First-principles data

crystal  case  method  remark  mean initial-state O 1s binding-energy shift (relative to the same atoms without the defect) [eV]
amorphous In-Ga-Zn oxide (In:Ga:Zn = 1:2:1)  11 O atoms (those within 4 Å of the defect) at interstitial H (charge -1; as H on metal; nearest metals Zn at 1.6 Å, Ga at 1.9 Å, Ga at 3.0 Å, Ga at 3.1 Å and Ga at 3.2 Å)  DFT-r2SCAN  not checked against measurements; a learned potential made the glass; usually not the lowest form at this charge; without the cell's charged background, about 0.2 eV higher per unit of positive charge  -0.09